* KCaF3 (potassium calcium fluoride) (space group Pm-3m): PBEsol Poisson's ratio (Hill) 0.284, longitudinal wave velocity of the polycrystalline aggregate 5.807 km s⁻¹, aggregate shear-wave velocity VS 3.187 km s⁻¹, θD from elastic constants 409.9 K